Formula & Symmetry & System & Functional & Remark & Result & observed \\
\hline
3R-WS2 & R3m & +2.4% uniaxial strain along [1-100], other dimensions held & rev-vdW-DF2 & - & average nearest-neighbor distance 2.420 Å; shortest S–neighbor distance in the first coordination shell 2.420 Å; maximum distance from S to its first-shell neighbors 2.437 Å & - \\
CrSi2 & P6422 & - & GGA-PBEsol & - & lowest q = 0 optical phonon frequency ν_opt (minus sign if imaginary) 205.4 cm⁻¹ & - \\
BaPtZn & P63/mmc & +2% uniaxial strain along [11-20], other dimensions held & HSE & - & lowest q = 0 optical phonon frequency ν_opt (minus sign if imaginary) 45.95 cm⁻¹ & - \\
ZrSi2 & P6422 & on the lattice of TaSi2 & MS-PBEl & - & density of states within about 0.2 eV of the Fermi energy 0.409 states/eV per atom & - \\
NbBaNO2 & #99 & - & RPA@r2SCAN & - & E_f -2.44 eV atom⁻¹ & - \\
ZnMn3C & #221 & +2.4% biaxial strain in the (110) plane, other dimensions held & BLYP & - & magnetic moment per atom 1.44 μB/atom & unstrained ZnMn3C (perovskite, Pm-3m): saturation moment per atom = 0.948 μB (ferromagnetic, per Mn atom) \\
RuZr2Si2 & #71 & +1% uniaxial strain along [001] & PET-OMat-S (machine-learned potential) & without LO-TO splitting & ω_max(Γ) 425 cm⁻¹ & - \\
HgInNO & Pmc21 & - & MACE-MPA-0 (machine-learned potential) & - & compression modulus 83 GPa & - \\